First-principles data

6H-SrMnO<sub>3</sub> was studied in r2SCAN+U (on a learned potential's structures, which DFT didn't relax again where its forces were small, with any size correction from that potential's own relaxations), where its interstitial H migration barrier along the lowest-energy path equals 0.53 eV.